Computed values

compound & case & functional & remark & Φ$_{Bn}$ [eV] & φ$_{B}$,p [eV] \\
\hline
Al in place of Si at the interface of WSi2(110) on Si(111) & 1.95×10¹⁴ per cm² & DFT (r2SCAN) & an idealized interface; this method failed its lab check & 0.46 & 0.32 \\